Simulation summary

According to DFT-r2SCAN, an In atom (neighbours O at 2.15, 2.17, 2.30, 2.32 and 2.45 Å; nearest metal Zn at 3.15 Å; 2.11 Å from the defect) with the most spin in its sphere at an O vacancy (charge +1; the missing O was bonded to 2 In, 1 Ga and 1 Zn; nearest metals In at 2.1 Å, Zn at 2.3 Å, In at 2.6 Å, In at 3.2 Å and Ga at 3.2 Å) in amorphous 5:1:3 indium-gallium-zinc oxide (remark: a learned potential made the glass; it may ionize in a larger cell; this form is never the stable one in HSE06) has a net s spin on the atom (in its PAW sphere) of 0.130 electrons, a net p spin on the atom (in its PAW sphere) of 0.069 electrons and a net d spin on the atom (in its PAW sphere) of 0.002 electrons.
At the DFT-r2SCAN level, an O atom (neighbours Zn at 2.05 Å (which has 4 O), Zn at 2.08 Å (4 O), In at 2.17 Å (3 O), In at 2.22 Å (6 O); 3.12 Å from the defect) at an O vacancy (charge +1; the missing O was bonded to 2 In and 1 Ga; nearest metals In at 1.5 Å, Ga at 2.6 Å, In at 2.7 Å, Zn at 3.2 Å and In at 4.7 Å) in amorphous 4:1:1 indium-gallium-zinc oxide (remark: a learned potential made the glass; this form is never the stable one in HSE06) shows a net s spin on the atom (in its PAW sphere) of 0.005 electrons and a net p spin on the atom (in its PAW sphere) of 0.059 electrons.
At the LAK on r2SCAN geometries level, a Ga atom (neighbours O at 1.89, 1.89, 1.90, 1.93 and 1.95 Å; nearest metal Ga at 2.84 Å; 5.24 Å from the defect) at interstitial H (charge 0; as a hydroxyl; nearest metals Ga at 2.1 Å, Ga at 2.5 Å, Ga at 2.6 Å, Ga at 3.0 Å and Ga at 3.0 Å) in amorphous Ga2O3 (remark: a learned potential made the glass; it may ionize in a larger cell; this form is never the stable one in HSE06) shows a net s spin on the atom (in its PAW sphere) of 0.004 electrons, a net p spin on the atom (in its PAW sphere) of 0.001 electrons and a net d spin on the atom (in its PAW sphere) of 0.000 electrons.
According to HSE06 on r2SCAN geometries, a Ga atom (neighbours O at 1.83, 1.91, 1.92, 1.99 and 2.16 Å; nearest metal Ga at 2.84 Å; 4.91 Å from the defect) at an O vacancy (charge +1; the missing O was bonded to 2 Ga and 1 Zn; nearest metals Ga at 1.4 Å, Ga at 1.8 Å, Zn at 2.6 Å, Ga at 3.5 Å and Zn at 3.6 Å) in amorphous Ga-Zn-O with Ga:Zn = 2:1 (remark: a learned potential made the glass; this form is never the stable one in HSE06) has a net s spin on the atom (in its PAW sphere) of 0.001 electrons, a net p spin on the atom (in its PAW sphere) of 0.001 electrons and a net d spin on the atom (in its PAW sphere) of 0.001 electrons.
At the LAK on r2SCAN geometries level, a Ga atom (neighbours O at 1.81, 1.84, 2.01 and 2.04 Å; nearest metal Ga at 2.82 Å; 3.49 Å from the defect) at an O vacancy (charge +1; the missing O was bonded to 3 Ga; nearest metals Ga at 1.5 Å, Ga at 1.9 Å, Ga at 2.1 Å, Ga at 3.2 Å and Ga at 3.5 Å) in amorphous In-Ga-O with In:Ga = 1:5 (remark: a learned potential made the glass; this form is never the stable one in HSE06) shows a net s spin on the atom (in its PAW sphere) of 0.005 electrons, a net p spin on the atom (in its PAW sphere) of 0.007 electrons and a net d spin on the atom (in its PAW sphere) of 0.002 electrons.
At the LAK on r2SCAN geometries level, an H atom (neighbours Zn at 1.75 Å (which has 3 O), Zn at 1.89 Å (3 O); nearest O at 2.49 and 2.60 Å; H at 1.96 Å) with the most spin in its sphere at an O vacancy holding two H (charge +1; as two H on metals; the missing O was bonded to 4 Zn; nearest metals Zn at 1.8 Å, Zn at 1.9 Å, Zn at 1.9 Å, Zn at 2.1 Å and Ga at 3.5 Å) in amorphous 5:1:6 indium-gallium-zinc oxide (remark: a learned potential made the glass; the structure isn't a minimum in HSE06; this form is never the stable one in HSE06) shows a net s spin on the atom (in its PAW sphere) of 0.177 electrons.
At the LAK on r2SCAN geometries level, a Zn atom (neighbours O at 1.90 and 1.95 Å; nearest metal Ga at 2.82 Å; 1.78 Å from the defect) at an O vacancy holding one H (charge 0; as H on metal; the missing O was bonded to 1 Ga and 3 Zn; nearest metals Zn at 1.8 Å, Ga at 1.8 Å, Zn at 2.9 Å, Zn at 3.4 Å and Zn at 3.4 Å) in amorphous 1:1:2 indium-gallium-zinc oxide (remark: a learned potential made the glass; this form is never the stable one in HSE06) shows a net s spin on the atom (in its PAW sphere) of 0.059 electrons, a net p spin on the atom (in its PAW sphere) of 0.057 electrons and a net d spin on the atom (in its PAW sphere) of 0.015 electrons.
According to DFT-r2SCAN, an In atom (neighbours O at 2.10, 2.12, 2.16, 2.20 and 2.25 Å; nearest metal Ga at 2.95 Å; 2.52 Å from the defect) at an O vacancy (charge +1; the missing O was bonded to 2 In and 1 Ga; nearest metals Ga at 1.9 Å, In at 1.9 Å, In at 2.5 Å, Zn at 3.2 Å and In at 3.5 Å) in amorphous InGaZnO4 of low density (5.53 g/cm³) (remark: a learned potential made the glass; this form is never the stable one in HSE06) has a net s spin on the atom (in its PAW sphere) of 0.001 electrons, a net p spin on the atom (in its PAW sphere) of 0.000 electrons and a net d spin on the atom (in its PAW sphere) of 0.001 electrons.
According to LAK on r2SCAN geometries, an H atom (neighbours Zn at 1.66 Å (which has 3 O), Ga at 1.69 Å (3 O); nearest O at 2.58 and 2.79 Å) at an O vacancy holding one H (charge 0; as H on metal; the missing O was bonded to 2 Ga and 1 Zn; nearest metals Ga at 1.7 Å, Ga at 1.8 Å, Zn at 2.0 Å, Ga at 3.5 Å and Zn at 3.6 Å) in amorphous In-Ga-Zn oxide (In:Ga:Zn = 1:3:2) (remark: a learned potential made the glass; this form is never the stable one in HSE06) has a net s spin on the atom (in its PAW sphere) of 0.051 electrons.
At the LAK on r2SCAN geometries level, a Zn atom (neighbours O at 1.91, 2.00, 2.05 and 2.16 Å; H at 1.76 Å; nearest metal Zn at 2.88 Å; 1.76 Å from the defect) at interstitial H (charge 0; as H on metal; nearest metals Zn at 1.8 Å, Zn at 1.9 Å, Ga at 2.5 Å, Ga at 3.2 Å and Zn at 3.5 Å) in amorphous Ga-Zn oxide (Ga:Zn = 1:1) (remark: a learned potential made the glass; the structure isn't a minimum in HSE06; this form is never the stable one in HSE06) shows a net s spin on the atom (in its PAW sphere) of -0.009 electrons, a net p spin on the atom (in its PAW sphere) of 0.005 electrons and a net d spin on the atom (in its PAW sphere) of 0.066 electrons.
At the HSE06 on r2SCAN geometries level, an In atom (neighbours O at 2.11, 2.13, 2.14, 2.22 and 2.27 Å; H at 1.98 Å; nearest metal Zn at 3.15 Å; 1.98 Å from the defect) at interstitial H (charge 0; as H on metal; nearest metals Zn at 1.7 Å, In at 2.0 Å, Zn at 2.7 Å, In at 2.8 Å and Zn at 3.2 Å) in amorphous 1:1:4 indium-gallium-zinc oxide (remark: a learned potential made the glass; the structure isn't a minimum in HSE06; this form is never the stable one in HSE06) shows a net s spin on the atom (in its PAW sphere) of -0.013 electrons, a net p spin on the atom (in its PAW sphere) of -0.004 electrons and a net d spin on the atom (in its PAW sphere) of 0.019 electrons.
According to LAK on r2SCAN geometries, a Ga atom (neighbours O at 1.79, 1.86 and 1.90 Å; H at 1.59 Å; nearest metal Ga at 3.05 Å; 1.59 Å from the defect) at an O vacancy holding one H (charge 0; as H on metal; the missing O was bonded to 3 Ga; nearest metals Ga at 1.8 Å, Ga at 2.0 Å, Ga at 2.1 Å, Ga at 3.2 Å and Ga at 3.4 Å) in amorphous Ga-Zn-O with Ga:Zn = 5:1 (remark: a learned potential made the glass; it may ionize in a larger cell; this form is never the stable one in HSE06) has a net s spin on the atom (in its PAW sphere) of 0.005 electrons, a net p spin on the atom (in its PAW sphere) of 0.008 electrons and a net d spin on the atom (in its PAW sphere) of 0.006 electrons.
At the LAK on r2SCAN geometries level, an O atom (neighbours Zn at 1.92 Å (which has 3 O), Zn at 1.99 Å (4 O), Zn at 2.02 Å (4 O), In at 2.20 Å (6 O); 2.75 Å from the defect) at an O vacancy (charge +1; the missing O was bonded to 1 In and 3 Zn; nearest metals Zn at 1.6 Å, In at 2.1 Å, Zn at 2.1 Å, Zn at 2.5 Å and Zn at 3.1 Å) in amorphous In-Zn-O with In:Zn = 1:3 (remark: a learned potential made the glass; it may ionize in a larger cell; this form is never the stable one in HSE06) shows a net s spin on the atom (in its PAW sphere) of 0.004 electrons and a net p spin on the atom (in its PAW sphere) of 0.041 electrons.
At the LAK on r2SCAN geometries level, an In atom (neighbours O at 2.08, 2.10, 2.13, 2.17 and 2.21 Å; nearest metal In at 3.23 Å; 4.84 Å from the defect) at an O vacancy (charge +1; the missing O was bonded to 2 In and 1 Zn; nearest metals In at 2.0 Å, Zn at 2.1 Å, In at 2.3 Å, In at 3.1 Å and Zn at 3.8 Å) in amorphous In-Zn-O with In:Zn = 1:1 (remark: a learned potential made the glass; it may ionize in a larger cell; this form is never the stable one in HSE06) shows a net s spin on the atom (in its PAW sphere) of 0.002 electrons, a net p spin on the atom (in its PAW sphere) of 0.001 electrons and a net d spin on the atom (in its PAW sphere) of 0.001 electrons.
At the DFT-r2SCAN level, a Zn atom (neighbours O at 1.82, 1.87 and 2.02 Å; nearest metal Ga at 2.86 Å; 2.08 Å from the defect) at an O vacancy holding one H (charge 0; as H on metal; the missing O was bonded to 1 Ga and 3 Zn; nearest metals Ga at 1.7 Å, Zn at 2.1 Å, Zn at 2.1 Å, Zn at 2.5 Å and Ga at 3.2 Å) in amorphous Ga-Zn-O with Ga:Zn = 1:5 (remark: a learned potential made the glass; this form is never the stable one in HSE06) shows a net s spin on the atom (in its PAW sphere) of -0.002 electrons, a net p spin on the atom (in its PAW sphere) of 0.009 electrons and a net d spin on the atom (in its PAW sphere) of 0.014 electrons.
According to LAK on r2SCAN geometries, an In atom (neighbours O at 2.07, 2.19, 2.26 and 2.61 Å; nearest metal Zn at 2.89 Å; 2.74 Å from the defect) with the most spin in its sphere at an O vacancy holding one H (charge 0; as H on metal; the missing O was bonded to 1 In, 1 Ga and 1 Zn; nearest metals Ga at 1.8 Å, Zn at 1.9 Å, In at 2.7 Å, Zn at 3.0 Å and Zn at 3.3 Å) in amorphous 2:1:2 indium-gallium-zinc oxide (remark: a learned potential made the glass; it may ionize in a larger cell; this form is never the stable one in HSE06) has a net s spin on the atom (in its PAW sphere) of 0.221 electrons, a net p spin on the atom (in its PAW sphere) of 0.087 electrons and a net d spin on the atom (in its PAW sphere) of -0.005 electrons.
According to HSE06 on r2SCAN geometries, an In atom (neighbours O at 2.09, 2.09, 2.10, 2.19 and 2.51 Å; nearest metal Zn at 3.16 Å; 4.92 Å from the defect) at an O vacancy (charge +1; the missing O was bonded to 2 In and 2 Zn; nearest metals In at 2.0 Å, Zn at 2.1 Å, In at 2.5 Å, Zn at 2.6 Å and Zn at 3.4 Å) in amorphous In-Zn oxide (In:Zn = 1:5) (remark: a learned potential made the glass; it may ionize in a larger cell; this form is never the stable one in HSE06) has a net s spin on the atom (in its PAW sphere) of 0.003 electrons, a net p spin on the atom (in its PAW sphere) of 0.001 electrons and a net d spin on the atom (in its PAW sphere) of 0.000 electrons.
According to DFT-r2SCAN, an O atom (neighbours In at 2.12 Å (which has 5 O), In at 2.22 Å (5 O), In at 2.24 Å (5 O), In at 2.50 Å (6 O); 3.56 Å from the defect) at an O vacancy holding one H (charge 0; as H on metal; the missing O was bonded to 3 In; nearest metals In at 2.1 Å, In at 2.5 Å, In at 2.5 Å, In at 3.3 Å and In at 3.6 Å) in amorphous form of In$_2$O$_3$ (remark: a learned potential made the glass; it may ionize in a larger cell; this form is never the stable one in HSE06) has a net s spin on the atom (in its PAW sphere) of 0.005 electrons and a net p spin on the atom (in its PAW sphere) of 0.048 electrons.
According to LAK on r2SCAN geometries, a Zn atom (neighbours O at 1.91, 1.91 and 2.10 Å; nearest metal Zn at 2.77 Å; 2.08 Å from the defect) with the most spin in its sphere at an O vacancy (charge +1; the missing O was bonded to 4 Zn; nearest metals Zn at 1.8 Å, Zn at 2.0 Å, Zn at 2.1 Å, Ga at 2.9 Å and Zn at 3.0 Å) in amorphous Ga-Zn-O with Ga:Zn = 1:2 (remark: a learned potential made the glass; this form is never the stable one in HSE06) has a net s spin on the atom (in its PAW sphere) of 0.042 electrons, a net p spin on the atom (in its PAW sphere) of 0.049 electrons and a net d spin on the atom (in its PAW sphere) of 0.005 electrons.
At the DFT-r2SCAN level, an In atom (neighbours O at 2.08, 2.10, 2.12, 2.13 and 2.22 Å; nearest metal Zn at 2.97 Å; 4.73 Å from the defect) at an O vacancy (charge +1; the missing O was bonded to 3 In; nearest metals In at 2.1 Å, In at 2.1 Å, In at 2.5 Å, Zn at 2.9 Å and In at 3.3 Å) in amorphous 4:2:3 indium-gallium-zinc oxide (remark: a learned potential made the glass; it may ionize in a larger cell; this form is never the stable one in HSE06) shows a net s spin on the atom (in its PAW sphere) of 0.004 electrons, a net p spin on the atom (in its PAW sphere) of 0.003 electrons and a net d spin on the atom (in its PAW sphere) of 0.000 electrons.
According to HSE06 on r2SCAN geometries, an O atom (neighbours Zn at 2.00 Å (which has 4 O), Zn at 2.07 Å (4 O), In at 2.13 Å (3 O), In at 2.22 Å (5 O); 5.96 Å from the defect) at an O vacancy holding one H (charge 0; as H on metal; the missing O was bonded to 4 Zn; nearest metals Zn at 1.7 Å, Zn at 1.8 Å, Zn at 2.3 Å, Zn at 3.2 Å and Zn at 3.4 Å) in amorphous In-Zn-O with In:Zn = 1:2 (remark: a learned potential made the glass; this form is never the stable one in HSE06) has a net s spin on the atom (in its PAW sphere) of 0.006 electrons and a net p spin on the atom (in its PAW sphere) of 0.062 electrons.
At the LAK on r2SCAN geometries level, an In atom (neighbours O at 2.12, 2.17, 2.20, 2.24, 2.26 and 2.34 Å; nearest metal Zn at 3.09 Å; 5.13 Å from the defect) at an O vacancy (charge +1; the missing O was bonded to 3 In; nearest metals In at 2.1 Å, In at 2.5 Å, In at 2.6 Å, In at 3.1 Å and In at 3.3 Å) in amorphous In-Zn-O with In:Zn = 5:1 (remark: a learned potential made the glass; it may ionize in a larger cell; this form is never the stable one in HSE06) shows a net s spin on the atom (in its PAW sphere) of 0.008 electrons, a net p spin on the atom (in its PAW sphere) of 0.003 electrons and a net d spin on the atom (in its PAW sphere) of 0.000 electrons.
According to HSE06 on r2SCAN geometries, a Zn atom (neighbours O at 1.91, 1.94, 1.96 and 2.02 Å; nearest metal Zn at 2.91 Å; 3.95 Å from the defect) at interstitial H (charge 0; as H on metal; nearest metals Zn at 1.7 Å, Zn at 1.7 Å, Zn at 2.6 Å, Zn at 3.3 Å and Ga at 3.4 Å) in amorphous 1:3:6 indium-gallium-zinc oxide (remark: a learned potential made the glass; the structure isn't a minimum in HSE06; this form is never the stable one in HSE06) has a net s spin on the atom (in its PAW sphere) of -0.005 electrons, a net p spin on the atom (in its PAW sphere) of -0.001 electrons and a net d spin on the atom (in its PAW sphere) of 0.014 electrons.
At the DFT-r2SCAN level, an O atom (neighbours Zn at 1.95 Å (which has 3 O), In at 2.17 Å (6 O), In at 2.20 Å (6 O), In at 2.23 Å (6 O); 2.58 Å from the defect) at interstitial H (charge 0; as H on metal; nearest metals Zn at 1.7 Å, Zn at 1.8 Å, Zn at 3.0 Å, In at 3.6 Å and In at 3.7 Å) in amorphous In-Ga-Zn oxide (In:Ga:Zn = 3:1:2) (remark: a learned potential made the glass; the structure isn't a minimum in HSE06; this form is never the stable one in HSE06) shows a net s spin on the atom (in its PAW sphere) of 0.003 electrons and a net p spin on the atom (in its PAW sphere) of 0.100 electrons.